Computed values

formula, space group, case, theory, remark, result
Pd6Au5In, "Immm, no. 71", "(001) facet, 6.2 Å film", r2SCAN+SOC, doubtful, electronic density of states near the Fermi level (within about 0.2 eV) 0.378 states/eV per atom
ScTa2Al4, "I4/mmm, no. 139", "Hf_Sc defect, 1 in 4", r2SCAN-L, -, electronic density of states near the Fermi level (within about 0.4 eV) 0.429 states/eV per atom
Pd4Au, "Immm, no. 71", "(001) facet, 13.9 Å film", r2SCAN, -, electronic density of states near the Fermi level (within about 0.2 eV) 1.793 states/eV per atom
La3Ru2Sn7, "P2/m, no. 10", "Pb_Sn defect (site 3 of 4), 1 in 14", HISS, -, electronic density of states near the Fermi level (within about 0.4 eV) 0.464 states/eV per atom
BaSrZrTaO6, "F-43m, no. 216", -, MACE-MPA-0 (machine-learned potential), -, V/N 14.4 Å3/atom
Ba2Au3InGa4, P-4m2, "neutral Ba vacancy, 30-atom cell", PBEsol, -, electronic density of states near the Fermi level (within about 0.4 eV) 0.509 states/eV per atom
ordered Sn0.125Ge0.75Si0.125, "Cm, no. 8", "B_Si defect, 1 in 4", LDA, -, electronic density of states near the Fermi level (within about 0.4 eV) 0.114 states/eV per atom
BeCdSn2As4, "I-4, no. 82", "(100) facet, 11.6 Å film", HSE06, -, E_vac − E_CBM 3.83 eV
Ta2V3Co, R-3m, "Ti substituting for V, 1 in 12", r2SCAN, -, unit cell dimension a 4.948 Å; unit cell dimension c 12.22 Å; average distance from the dopant site to its 6 nearest neighbors 2.521 Å; change in average atomic volume 0.904 %
γ-TiAl, -, "Cu_Al defect, 1 in 16", TM, -, electronic density of states near the Fermi level (within about 0.4 eV) 0.904 states/eV per atom
Ba5V5O14, "P-3m1, no. 164", "P_V defect (site 2 of 3), 1 in 5", PBEsol, doubtful, substitution energy E_sub 2.56 eV
Ag2SnGeTe4, "Fmm2, no. 42", "neutral Ag_Ge defect, 32-atom cell", PBEsol, -, electronic density of states near the Fermi level (within about 0.4 eV) 0.373 states/eV per atom
BiGaSe3, "P2_1/m, no. 11", "(010) facet, 11.7 Å film", r2SCAN, doubtful: it includes the strain energy of another functional's geometry, E_surf 0.23 J m⁻²
Y2BiSbO8, Cmmm, "(010) surface, 10.8 Å film", HSE06, -, calculated band gap 1.94 eV
Cu3NiTe2Se2, "Cmm2, no. 35", -, revTPSS, doubtful: it includes the strain energy of another functional's geometry, ΔH_mix relative to Cu3NiTe4 (P-43m) and Cu3NiSe4 (P-43m) -7.543 meV per atom
Mg2Zn6S2Te5I, "P1, no. 1", close pair, HISS, doubtful, calculated largest gap near EF 1.804 eV